Rh(hfac)(CO) + HI → RhH(hfac)I(CO) (gas phase, oxidative addition), hfac: hexafluoroacetylacetonate by ωB97X-D3(BJ) -> Hirshfeld charge of the rhodium atom in the product 0.38 e
the gas-phase oxidative addition RhH(CO)3 + SiHCl3 → RhH2(SiCl3)(CO)3 by ωB97X-D3(BJ) -> Hirshfeld charge of the rhodium atom in the product 0.17 e